Calculated properties

* ZrCo6Ge6 (space group P6/mmm, No. 191), r2SCAN structure: LAK + Boltzmann transport with a constant mean free path (remark: the same calculation in r2SCAN missed its lab check; so anisotropic that a polycrystal's value can lie far from the mean) Hall carrier density at 295 K from the absolute value of the average Hall coefficient 2.84 ×10²² cm⁻³, Hall mobility μH at 295 K per nanometer of mean free path 1.47 cm2/V·s
* cobalt metal (space group P6_3/mmc, No. 194), substitutional Nb solute on the Co site at the core of a basal-slip ⟨a⟩ edge dislocation, Burgers vector 1/3⟨11-20⟩, line along ⟨1-100⟩, glide plane (0001), one defect per 8.7 Å of line: r2SCAN on RPBE geometries (remark: this method missed its lab check in other metals; this method wrongly puts fcc cobalt below hcp) binding energy to the dislocation (positive = attractive) 0.36 eV
* heavily tin-doped silicon (Fd-3m, 3.12% of sites substituted, 1.5×10²¹ cm⁻³), periodic array of neutral dopants, at the undoped r2SCAN lattice, no spin-orbit coupling: HSE06 on r2SCAN geometries (remark: not checked against measurements) number of free carriers each dopant contributes to the host bands 0.00, calculated forbidden energy gap of the dopant-free host 1.142 eV, calculated gap between occupied and unoccupied bands of the doped supercell at the sampled k-points 1.072 eV
* unmodified tungsten (110), ordered monolayer of the alkyne C14H26 (R-C≡CH → RCC* + ½ H2, R = dodecyl), 3.54 molecules per nm², 1 per cell: optB88-vdW on rev-vdW-DF2 geometries (remark: not checked against measurements; noisy by about 0.05 eV) surface work function prior to functionalisation 5.06 eV